Computed values

## reaction cyclo[C(CH2CH3)CH2CHCHCHCH]* → PhEt* + H* on Mo(321), PhEt: ethylbenzene
r²SCAN+rVV10//rev-vdW-DF2 results
remark: not checked against measurements
reaction energy (each species adsorbed separately): -0.84 eV